DFT results

[r²SCAN with HSE06 band edges] Ca3AlP3 in Pnma, v(Ca), Wyckoff 4c, x = 0.35, y = 0.25, z = 0.0, in the chemical potential limit that most favors the defect: charge-state -1 formation energy (EF at the VB maximum) = 3.09 eV, charge-state -2 formation energy (EF at the VB maximum) = 3.59 eV
[r²SCAN with HSE06 band edges] BaLa2PtO5 in P4/mbm, K on Ba's site, in the growth that favours it most (remark: further charges may be stable): charge-state -1 formation energy (EF at the VB maximum) = 0.83 eV
[r²SCAN with HSE06 band edges] YScO3 in P63cm, Zr on Sc's site, in the growth that favours it most: charge-state +1 formation energy (EF at the VB maximum) = -3.75 eV, charge-state 0 formation energy (EF at the VB maximum) = 0.29 eV, charge-state -1 formation energy (EF at the VB maximum) = 4.84 eV
[r²SCAN with HSE06 band edges] InAlP2 in I-42d, P on Al's site, in the growth that favours it most: charge-state +2 formation energy (EF at the VB maximum) = -0.65 eV, charge-state +1 formation energy (EF at the VB maximum) = 0.58 eV, charge-state 0 formation energy (EF at the VB maximum) = 1.97 eV, charge-state -1 formation energy (EF at the VB maximum) = 4.15 eV, charge-state -2 formation energy (EF at the VB maximum) = 6.72 eV
[r²SCAN with HSE06 band edges] GaAlO3 in Pna21, F on O's site, site 4a at 0.15 0.83 0.82, in the growth that favours it most: charge-state +1 formation energy (EF at the VB maximum) = -3.24 eV, charge-state 0 formation energy (EF at the VB maximum) = 2.02 eV
[r²SCAN with HSE06 band edges] α-magnesium orthogermanate, O(i), at the defect's most favorable μ limit: charge-state +2 formation energy (EF at the VB maximum) = 1.51 eV, charge-state +1 formation energy (EF at the VB maximum) = 1.64 eV, charge-state 0 formation energy (EF at the VB maximum) = 2.87 eV, charge-state -1 formation energy (EF at the VB maximum) = 6.80 eV, charge-state -2 formation energy (EF at the VB maximum) = 10.46 eV
[r²SCAN with HSE06 band edges] orthorhombic lanthanum tantalate, Ta(La), at the defect's most favorable μ limit (remark: The perfect crystal gains by a distortion that a defect or a carrier set off in another calculation, so it is probably unstable at 0 K, and these numbers are for the undistorted form): charge-state +2 formation energy (EF at the VB maximum) = -7.01 eV, charge-state +1 formation energy (EF at the VB maximum) = -2.67 eV
[r²SCAN with HSE06 band edges] Ag2Al2SeS3 in C2, v(Ag), at the defect's most favorable μ limit (remark: further charges may be stable): charge-state 0 formation energy (EF at the VB maximum) = 1.04 eV, charge-state -1 formation energy (EF at the VB maximum) = 1.52 eV
[r²SCAN with HSE06 band edges] HfZr3O8 in I-42m, Cl(O), Wyckoff position 8i (0.25, 0.25, 0.85), at the chemical potential limit that most favours the defect: charge-state +1 formation energy (EF at the VB maximum) = -1.63 eV, charge-state 0 formation energy (EF at the VB maximum) = 3.50 eV, charge-state -1 formation energy (EF at the VB maximum) = 8.29 eV
[r²SCAN+rVV10 with HSE06 band edges] Sr4Se3S in R-3m, S vacancy, in the growth that favours it most (remark: further charges may be stable): charge-state +2 formation energy (EF at the VB maximum) = -3.35 eV, charge-state +1 formation energy (EF at the VB maximum) = -2.11 eV, charge-state 0 formation energy (EF at the VB maximum) = 0.40 eV
[r²SCAN+rVV10 with HSE06 band edges] W2MoSe6 in P-6m2, Re(Mo), at the defect's most favorable μ limit: charge-state +1 formation energy (EF at the VB maximum) = -0.05 eV, charge-state 0 formation energy (EF at the VB maximum) = 0.93 eV
[r²SCAN with HSE06 band edges] Sr2ZnN2 in I4/mmm, v(N), at the defect's most favorable μ limit (remark: further charges may be stable): charge-state +1 formation energy (EF at the VB maximum) = -1.02 eV, charge-state 0 formation energy (EF at the VB maximum) = 0.63 eV
[r²SCAN+rVV10 with HSE06 band edges] Cu2HgGeTe2Se2 in C2, H(i), at the defect's most favorable μ limit: charge-state +1 formation energy (EF at the VB maximum) = 1.27 eV, charge-state 0 formation energy (EF at the VB maximum) = 1.69 eV, charge-state -1 formation energy (EF at the VB maximum) = 2.53 eV
[r²SCAN with HSE06 band edges] antifluorite dicalcium germanide, Mg(Ca), at the defect's most favorable μ limit: charge-state 0 formation energy (EF at the VB maximum) = 0.49 eV
[r²SCAN with HSE06 band edges] CuPdSbS3 in P2_12_12_1, F(S), Wyckoff 4a (0.22, 0.13, 0.91), at the chemical potential limit that most favors the defect (remark: further charges may be stable): charge-state +1 formation energy (EF at the VB maximum) = 0.52 eV, charge-state 0 formation energy (EF at the VB maximum) = 1.43 eV, charge-state -1 formation energy (EF at the VB maximum) = 2.29 eV
[r²SCAN with HSE06 band edges] Ba2CaTeO6 in Fm-3m, Eu(Ca), at the defect's most favorable μ limit (remark: further charges may be stable): charge-state +1 formation energy (EF at the VB maximum) = -3.13 eV, charge-state 0 formation energy (EF at the VB maximum) = 0.21 eV, charge-state -1 formation energy (EF at the VB maximum) = 5.25 eV, charge-state -2 formation energy (EF at the VB maximum) = 9.63 eV
[r²SCAN with HSE06 band edges] Ca2BiVO6 in Cmc2_1, Va(O), Wyckoff position 8b at (0.15, 0.5, 0.75), most favourable chemical potential limit for the defect (remark: further charges may be stable): charge-state +2 formation energy (EF at the VB maximum) = -2.53 eV, charge-state +1 formation energy (EF at the VB maximum) = -0.20 eV, charge-state 0 formation energy (EF at the VB maximum) = 2.03 eV
[r²SCAN with HSE06 band edges] Mg6CdZnO8 in P4/mmm, v(Zn), at the defect's most favorable μ limit (remark: further charges may be stable): charge-state -1 formation energy (EF at the VB maximum) = 2.87 eV, charge-state -2 formation energy (EF at the VB maximum) = 3.24 eV
[r²SCAN with HSE06 band edges] CaMg3GeN4 in Cm, v(Ca), chemical potentials set by the host's decomposition products: charge-state +2 formation energy (EF at the VB maximum) = 3.81 eV, charge-state -1 formation energy (EF at the VB maximum) = 4.67 eV, charge-state -2 formation energy (EF at the VB maximum) = 5.93 eV
[r²SCAN with HSE06 band edges] zinc-blende GeSi in F-43m, Ni(Si), at the defect's most favorable μ limit (remark: further charges may be stable): charge-state 0 formation energy (EF at the VB maximum) = 2.48 eV, charge-state -1 formation energy (EF at the VB maximum) = 3.07 eV, charge-state -2 formation energy (EF at the VB maximum) = 4.14 eV, charge-state -3 formation energy (EF at the VB maximum) = 5.57 eV
[r²SCAN with HSE06 band edges] lanthanum zirconate in C2/m, H(i), at the defect's most favorable μ limit: charge-state +1 formation energy (EF at the VB maximum) = -2.25 eV, charge-state -1 formation energy (EF at the VB maximum) = 5.42 eV
[r²SCAN with HSE06 band edges] SrCu2O4 in I4_1/a, C(O), chemical potentials set by the host's decomposition products (remark: further charges may be stable): charge-state +1 formation energy (EF at the VB maximum) = 4.78 eV
[r²SCAN with HSE06 band edges] bixbyite dysprosium oxide, C(O), at the defect's most favorable μ limit: charge-state +4 formation energy (EF at the VB maximum) = -7.08 eV, charge-state +3 formation energy (EF at the VB maximum) = -4.71 eV, charge-state +2 formation energy (EF at the VB maximum) = -2.30 eV, charge-state +1 formation energy (EF at the VB maximum) = 0.72 eV, charge-state -1 formation energy (EF at the VB maximum) = 6.95 eV, charge-state -2 formation energy (EF at the VB maximum) = 11.09 eV
[r²SCAN+rVV10 with HSE06 band edges] tellurium-I, v(Te), at the defect's most favorable μ limit (remark: further charges may be stable): charge-state +2 formation energy (EF at the VB maximum) = 1.63 eV, charge-state +1 formation energy (EF at the VB maximum) = 1.36 eV, charge-state 0 formation energy (EF at the VB maximum) = 1.24 eV, charge-state -1 formation energy (EF at the VB maximum) = 1.48 eV, charge-state -2 formation energy (EF at the VB maximum) = 1.59 eV